{"compound": "TiZrN2", "space_group": "P-6m2", "method": "DFT (PBEsol)", "mass per unit volume [g/cm³]": 6.574, "average nearest-neighbor distance [Å]": 2.175, "length of lattice vector a [Å]": 3.046, "unit cell dimension c [Å]": 5.252, "avg. NN distance at the Ti site (6 neighbors) [Å]": 2.154}